At the dielectric-dependent range-separated hybrid r²SCAN level, an adatom of Ti on free-standing monolayer MoS2 (2H) under 2% biaxial tension shows a most stable charge with Fermi level in mid gap of 0.00 e, a highest stable charge of 2 e and a lowest stable charge of 0.00 e.